Calculated properties

Ce₂BiN (P4/nmm); r2SCAN+rVV10; absolute value of the spin moment μS at the Ce site (SOC included) 0.86 Bohr magnetons; spin contribution to the total magnetic moment with SOC 1.91 μB per formula unit